Simulation summary

DFT (LDA) gives AgNPb (P6_3mc) a calculated energy band gap of 0.00 eV.
revTPSS gives A15 AlNb3 (+1% biaxial strain in the (110) plane) an average DOS within approximately ±0.2 eV of the Fermi level of 1.378 states/eV per atom.